First-principles data

DFT (PBEsol) predicts that ordered NbW0.5Mo1.5(010) in Cmmm (6.7-Å-thick slab) has a surface formation energy of 3.21 J/m^2.
EV93 predicts that a neutral ruthenium-site vacancy (V(Ru)) (7-fold site) in La8Ru3Pt2 in P-1 (supercell size: 26 atoms) has a mean density of states in a window of roughly ±0.4 eV centred on EF of 0.830 states/eV per atom.
MACE-MPA-0 (machine-learned potential) gives Hg substituting for In in Ba2RuInO6 in Fm-3m (1 in 4) (remark: not the ground state) an energy of substitution of 3.80 eV.
DFT (r2SCAN) predicts that BaZn2Al(11-20) in R-3m (8.8-Å-thick slab) has a surface formation energy of 0.69 J/m^2.
DFT (r2SCAN) gives germanium on the antimony site (Ge(Sb)) in Hf4AlC2Sb in P-6m2 (1 out of 4) an energy of substitution of -0.32 eV.
DFT (PBEsol) gives Pd2Te3(10-10) in P-3m1 (14.2-Å-thick slab) a surface formation energy of 0.56 J/m^2.
BEEF-vdW gives LaPt5Sb in P-1 a mean density of states in a window of roughly ±0.4 eV centred on EF of 0.543 states/eV per atom.
mBEEF predicts that vanadium on the titanium site (site 3 of 3) in Ti3Ta2NbRu6 in Fmm2 (1 out of 6) (remark: doubtful: it includes the strain energy of another functional's geometry) has an energy of substitution of 0.90 eV.
DFT (r2SCAN) predicts that ordered MgS0.2Se0.8 in I-4 has a volume per atom of 25.5 A^3/atom.
DFT (PBEsol) gives Mg5In6Al in Immm a ΔHf of -0.08 eV per atom.
r2SCAN-L predicts that MgLaNiAl(110) in Cmc2_1 (11.9-Å-thick slab) has a computed energy band gap of 0.00 eV.
hybrid DFT (HSE06) predicts that Ag substituting for Rh in Ir2RhGa4 in I4/mmm (1 in 4) (remark: doubtful: it includes the strain energy of another functional's geometry) has an energy of substitution of 2.36 eV.